{"formula": "(111)-oriented L12 AuPd₃ surface", "sg": "Pm-3m", "case": "4.5 Å film", "xc": "PBE", "work function [eV]": 5.28}
{"formula": "CuSnAs2", "sg": "I-42d", "case": "(110) surface, 8.2 Å film", "xc": "rev-vdW-DF2", "work function [eV]": 4.95}
{"formula": "TiPtSe3Te", "case": "As substituting for Te in a sheet, 1 in 6", "xc": "PBEsol", "remark": "doubtful", "work function [eV]": 4.59}
{"formula": "CuSnO₂", "sg": "P4mm", "case": "2D form, 2 layers", "xc": "PBEsol+D3", "remark": "doubtful", "work function [eV]": 5.08}
{"formula": "CoNiSi₂", "case": "(010)-oriented film, about 12 Å thick (on the ordered crystal's own axes), with Pt for the outermost Co", "xc": "r2SCAN", "work function [eV]": 4.62}
{"formula": "(100)-oriented CoNiCu surface", "sg": "I4mm", "case": "6.2 Å film", "xc": "PBEsol", "work function [eV]": 4.58}
{"formula": "BaZrTe6", "sg": "Amm2", "case": "sheet, 2 layers", "xc": "r2SCAN", "remark": "doubtful", "work function [eV]": 4.48}
{"formula": "(11-20)-oriented TaInSe₂ surface", "sg": "P-6m2", "case": "10.2 Å film", "xc": "PBE", "work function [eV]": 4.26}
{"formula": "YCI", "case": "2D form", "xc": "rSCAN", "work function [eV]": 4.49}
{"formula": "(010)-oriented Ga₃As₂Sb surface", "sg": "Imm2", "case": "6.3 Å film", "xc": "PBE", "work function [eV]": 4.55}
{"formula": "(001)-oriented B20 AuBe surface", "case": "11.6 Å film", "xc": "RPBE", "work function [eV]": 4.01}
{"formula": "(110)-oriented TiNbGa₂ surface", "sg": "Pmmm", "case": "9.1 Å film", "xc": "LDA", "work function [eV]": 4.94}